Computed values

- alpha-SnO, Sn-site Na next to O-site F (Na_Sn–F_O), charge 0: r²SCAN (remark: such values missed their lab check, which had only other elements) Sn 3d core-electron binding energy shift ΔCEBE referenced to defect-free bulk (initial-state model, mean of 2 atoms at a distance of 2.8 Å from the defect centre) 0.08 eV, Sn 3d XPS binding energy shift from the pristine host (initial-state approximation, one atom 3.1 Å away from the defect center) 0.17 eV, Sn 3d core-electron binding energy shift ΔCEBE referenced to defect-free bulk (initial-state model, mean of 2 atoms at a distance of 3.8 Å from the defect centre) -0.20 eV, Sn 3d XPS binding energy shift from the pristine host (initial-state approximation, one atom 4.0 Å away from the defect center) -0.13 eV, initial-state Sn 3d ΔBE referenced to the defect-free host (1 atom, distance to defect center 4.7 Å, algebraic minimum over 2 nonequivalent sites at that distance) -0.21 eV, Sn 3d BE(defective) − BE(pristine), initial state only, 2-atom mean for the higher-valued of 2 kinds of site at 4.7 Å from the defect centre 0.06 eV